crystal; space group; functional; result; experimental value
HgPr; Pm-3m; PBE; formation energy -0.5 eV per atom; -
CuFeSe2; I-42d; r2SCAN; "density 5.46 g/cm³; cohesive energy 3.76 eV/atom"; density = 5.45 g/cm³ (eskebornite, X-ray density)
SrLi2GeTe4; I-42m; HSE06; computed band gap 0.7 eV; -
RuCuO3; C2; r2SCAN; "density 6.78 g/cm³; energy above competing phases 126 meV/atom; cohesive energy 4.64 eV/atom"; -